Calculated properties

| Crystal | Case | Method | Remark | Δ(E_CBM − E_F) at the top interface relative to the stoichiometric termination [eV] |
|---|---|---|---|---|
| short-circuited Mo(110)/Pca2_1-HfO2(001)/Mo(110) heterostructure | 8 cation planes thick, bcc Mo strained to fit the film, abrupt single-domain model, polarization counted from cubic fluorite, with 1/2 O added for each outermost cation at its top interface, polarized away from the top interface | LDA on r2SCAN+rVV10 geometries | not checked against measurements | -0.17 |
| short-circuited TiN(111)/Hf0.5Zr0.5O2(001)/TiN(111) capacitor with a polar Pca2_1 film and Ti-terminated electrodes | 8 cation planes thick, ordered alloy, rock-salt TiN strained to fit the film, abrupt single-domain model, polarization counted from cubic fluorite, with W in place of all the outermost cations and 1 O added for each outermost cation at its top interface, polarized away from the top interface | TASK on r2SCAN+rVV10 geometries | not checked against measurements; the film became distorted at an interface; the reference film became distorted at an interface | 1.47 |
| a shorted capacitor of polar (Pca21) Hf0.5Zr0.5O2 (001) between RuAl(110) electrodes | 8 cation planes thick, ordered alloy, CsCl-type RuAl strained to fit the film, abrupt single-domain model, polarization counted from cubic fluorite, with 1/2 F added for each outermost cation at its top interface, polarized toward the top interface | r2SCAN+rVV10 | not checked against measurements | 0.50 |
| short-circuited Mo(110)/Pca2_1-ZrO2(001)/Mo(110) heterostructure | 8 cation planes thick, bcc Mo strained to fit the film, abrupt single-domain model, polarization counted from cubic fluorite, with 1/2 F added for each outermost cation at its top interface, polarized away from the top interface | RPBE on r2SCAN+rVV10 geometries | not checked against measurements | 0.03 |
| short-circuited Ru(0001)/Pca2_1-Hf0.5Zr0.5O2(111)/Ru(0001) heterostructure | 6 cation planes thick, ordered alloy, hcp Ru strained to fit the film, abrupt single-domain model, polarization counted from cubic fluorite, with Mo in place of all the outermost cations and 1 O added for each outermost cation at its top interface, polarized away from the top interface | r2SCAN+rVV10 | not checked against measurements | 0.68 |
| short-circuited TaN(111)/Hf0.5Zr0.5O2(001)/TaN(111) capacitor with a polar Pca2_1 film and Ta-terminated electrodes | 8 cation planes thick, ordered alloy, rock-salt TaN strained to fit the film, abrupt single-domain model, polarization counted from cubic fluorite, with 1 O removed for each outermost cation at its top interface, polarized toward the top interface | PBEsol on r2SCAN+rVV10 geometries | not checked against measurements; an electrode reconstructed; an electrode reconstructed in the reference capacitor | -1.16 |
| short-circuited TiN(111)/HfO2(001)/TiN(111) capacitor with a polar Pca2_1 film and Ti-terminated electrodes | 8 cation planes thick, rock-salt TiN strained to fit the film, abrupt single-domain model, polarization counted from cubic fluorite, with 1 O removed for each outermost cation at its top interface, polarized toward the top interface | LDA on r2SCAN+rVV10 geometries | not checked against measurements; electrons in the film probably pin an interface's barrier | -0.73 |
| short-circuited W(110)/Pca2_1-ZrO2(001)/W(110) heterostructure | 8 cation planes thick, bcc W strained to fit the film, abrupt single-domain model, polarization counted from cubic fluorite, with 1/2 N added for each outermost cation at its top interface, polarized toward the top interface | LDA on r2SCAN+rVV10 geometries | not checked against measurements | -0.40 |
| w-AlN(0001) capacitor (Pt(111) electrodes, shorted, V = 0) | 8 cation planes thick, fcc Pt strained to fit the film, single domain, with 1/3 F added for each outermost cation at its top interface, polarized toward the top interface | RPBE on r2SCAN+rVV10 geometries | not checked against measurements; an electrode reconstructed; an electrode reconstructed in the reference capacitor | -0.55 |